Computed values

[r2SCAN+rVV10] ZnPd3BaSi4 [Cmcm, #63]: cell volume per atom = 17.8 Å^3/atom
[r²SCAN] OsLiB [Fdd2, #43]: cell volume per atom = 12.0 Å^3/atom